At the r²SCAN+SOC level, BaPtAs (P213) (remark: The undoped crystal's own electrons and holes change the coefficient by 10 μV/K or more up to 10²¹ per cm³ at 300 K, up to 10²¹ at 600 K and up to 10²¹ at 900 K, and the second set's often at heavier doping and lower temperature too. Those values, of which some even have their sign reversed, hang on the overlap, and on giving electrons and holes the same relaxation time. r2SCAN can close a real gap. HSE06 gives these bands no gap) shows a undoped conductivity over relaxation time (300 K) of 39 ×10¹⁸ per Ω m s, a undoped conductivity over relaxation time (600 K) of 43 ×10¹⁸ per Ω m s and a undoped conductivity over relaxation time (900 K) of 48 ×10¹⁸ per Ω m s.
According to r²SCAN+SOC, rhombohedral MgSb2Te4 (R-3m, No. 166) (remark: The undoped crystal's own electrons and holes change the coefficient by 10 μV/K or more up to 10¹⁸ per cm³ at 600 K and up to 10¹⁹ at 900 K, and the second set's often at heavier doping and lower temperature too. Those values, of which some even have their sign reversed, hang on the gap, and on giving electrons and holes the same relaxation time. r2SCAN usually makes a gap too narrow. HSE06 gives these bands a gap of 0.48 eV) has a undoped conductivity over relaxation time (300 K) of 0.00090 ×10¹⁸ per Ω m s, a undoped conductivity over relaxation time (600 K) of 0.076 ×10¹⁸ per Ω m s and a undoped conductivity over relaxation time (900 K) of 0.51 ×10¹⁸ per Ω m s.